Computed values

Q: What does r2SCAN meta-GGA give for AlB2-type scandium diboride (under 3 GPa)?
A: The density of states N(E) averaged over approximately EF ± 0.2 eV is 0.278 states/eV per atom, the mean Fermi velocity ⟨vF⟩ is 6.351 10⁵ m/s, the Drude plasma energy ħω_p averaged over directions is 5.634 eV, the in-plane Drude plasma frequency is 5.765 eV, the intraband plasma frequency ωp (E ∥ c) is 5.363 eV and the directionally averaged resistivity–mean free path product is 10.43 10⁻¹⁶ Ω m².